Within r²SCAN+D3(BJ), a neutral interstitial H atom in ZrSeTe in P3m1, no. 156 (27 atoms per supercell) is found to have a maximum host-atom displacement of 0.224 Å. Within GGA-PBEsol, a neutral interstitial C atom in C11b FeAl2 (27 atoms per supercell) is found to have a maximum host-atom displacement of 0.385 Å. Within PBE+D3(BJ), neutral interstitial In in ordered InSe0.5S0.5 in R3m, no. 160 (28 atoms per supercell) is found to have a maximum host-atom displacement of 0.511 Å. Within PBE+D3(BJ), a neutral interstitial H atom in ordered Nb0.5Ta0.5MoS4 in P-6m2, no. 187 (36 atoms per supercell) is found to have a maximum host-atom displacement of 0.036 Å. A neutral interstitial Li atom in wurtzite zinc monoselenide in P63mc, no. 186 (36 atoms per supercell) was studied in GGA-PBE, where its maximum host-atom displacement equals 0.131 Å. Within GGA-PBEsol, neutral interstitial Ga in ordered In0.5Ga0.5N in P3m1, no. 156 (36 atoms per supercell) is found to have a maximum host-atom displacement of 0.222 Å. A neutral interstitial F atom in YSc2N3 in P2/m, no. 10 (24 atoms per supercell) was studied in GGA-PBE, where its maximum host-atom displacement equals 1.996 Å. Within GGA-PBEsol, neutral interstitial Al in WAl12 in Im-3, no. 204 (26 atoms per supercell) is found to have a maximum host-atom displacement of 0.607 Å. Neutral interstitial As in ordered In0.5Ga0.5As in P-4m2, no. 115 (24 atoms per supercell) was studied in GGA-PBEsol, where its maximum host-atom displacement equals 1.347 Å. Neutral interstitial S in ordered Cd0.5Mg0.25Zn0.25S0.75Te0.25 in Pm, no. 6 (32 atoms per supercell) was studied in r²SCAN, where its maximum host-atom displacement equals 0.924 Å. A neutral O vacancy (site 3 of 4) in BaCaTi2O6 in P4mm (30-atom cell) was studied in GGA-PBE, where its maximum host-atom displacement equals 0.363 Å. A neutral interstitial Li atom in hexagonal lanthanum trichloride (24 atoms per supercell) was studied in r²SCAN, where its maximum host-atom displacement equals 0.150 Å. A neutral vacancy on the C sublattice (next to 1 Si) in SnCSi in P3m1, no. 156 (24 atoms per supercell) was studied in GGA-PBEsol, where its maximum host-atom displacement equals 0.538 Å. Within GGA-PBEsol, neutral interstitial Bi in ordered K0.5Li0.5BiO3 in R3, no. 146 (30 atoms per supercell) is found to have a maximum host-atom displacement of 1.760 Å. Within r²SCAN, neutral interstitial N in ordered Sc0.25Ga0.25Al0.5N in Pm, no. 6 (32 atoms per supercell) is found to have a maximum host-atom displacement of 0.726 Å. Within rev-vdW-DF2, a neutral interstitial H atom in ordered MoSe0.25Te1.75 in P3m1, no. 156 (36 atoms per supercell) is found to have a maximum host-atom displacement of 0.068 Å. Within GGA-PBEsol, neutral interstitial Zn in ordered Mg0.25Zn0.75Te in I-42m, no. 121 (32 atoms per supercell) is found to have a maximum host-atom displacement of 0.088 Å. A neutral interstitial H atom in Ge3C in P3m1, no. 156 (36 atoms per supercell) was studied in GGA-PBE, where its maximum host-atom displacement equals 0.629 Å. Within rev-vdW-DF2, a neutral interstitial Cu atom in SnPbSeTe in P4/nmm, no. 129 (32 atoms per supercell) is found to have a maximum host-atom displacement of 0.150 Å. Within GGA-PBEsol, a neutral interstitial Cu atom in monoclinic hafnium(IV) oxide in P21/c, no. 14 (24 atoms per supercell) is found to have a maximum host-atom displacement of 0.314 Å. A neutral interstitial Cu atom in LiBGeO4 in I-4, no. 82 (35 atoms per supercell) was studied in GGA-PBE, where its maximum host-atom displacement equals 0.068 Å. Within r²SCAN, a neutral interstitial N atom in anatase iridium(IV) oxide (30 atoms per supercell) is found to have a maximum host-atom displacement of 1.017 Å. A neutral interstitial O atom in AuSn4 in C2/c, no. 15 (30 atoms per supercell) was studied in r²SCAN, where its maximum host-atom displacement equals 0.441 Å. Within GGA-PBE, neutral interstitial Nb in LiAgTaNbO6 in C2, no. 5 (30 atoms per supercell) is found to have a maximum host-atom displacement of 0.546 Å.